- TaVO5 (P21/m): PBE electron effective mass 2.49 m0
- γ-GaSe (R3m), +2% biaxial strain in the (0001) plane, other dimensions held: PBE+D3 electron effective mass 0.09 m0 [observed: unstrained GaSe (phase not stated): electron mass 0.3 m_e (along c, direct-gap conduction band minimum)]